Simulation summary

We ran detailed balance with unit sticking on r2SCAN+rVV10//rev-vdW-DF2 on AlH(CH3)F adsorbed on RuAl(110) exposing both Al and Ru atoms (remark: the same calculation in rev-vdW-DF2 missed its lab check on binding energies; some starts fell apart, so it may be short-lived; the slab's lower magnetic state isn't used) and found that its log10 k_des (s⁻¹) at 200 °C is -15.2, its log10 k_des (s⁻¹) at 300 °C is -9.6 and its log10 k_des (s⁻¹) at 400 °C is -5.7.
We ran detailed balance with unit sticking on rev-vdW-DF2 on Al(N(CH3)2)2Cl on Al-terminated NiAl(100) (remark: this method missed its lab check on binding energies) and found that its log10 k_des (s⁻¹) at 200 °C is -17.2, its log10 k_des (s⁻¹) at 300 °C is -10.8 and its log10 k_des (s⁻¹) at 400 °C is -6.2.
When Al(CH3CH(CH2)CH3)2(CH2CHCH2)/Al-terminated Ni2Al3(10-11) is calculated with detailed balance with unit sticking on optB88-vdW//rev-vdW-DF2 (remark: the same calculation in rev-vdW-DF2 missed its lab check on binding energies; some starts fell apart, so it may be short-lived), the log10 k_des (s⁻¹) at 200 °C is -7.4, the log10 k_des (s⁻¹) at 300 °C is -2.7 and the log10 k_des (s⁻¹) at 400 °C is 0.6.
We ran detailed balance with unit sticking on optB88-vdW//rev-vdW-DF2 on Al(Me-amd)(CH3)2 adsorbed on Al/Cu-terminated η2-CuAl(001) (axes b < c < a) (Me-amd: N,N'-dimethylacetamidinate) (remark: the same calculation in rev-vdW-DF2 missed its lab check on binding energies) and found that its log10 k_des (s⁻¹) at 200 °C is -0.8, its log10 k_des (s⁻¹) at 300 °C is 3.1 and its log10 k_des (s⁻¹) at 400 °C is 5.8.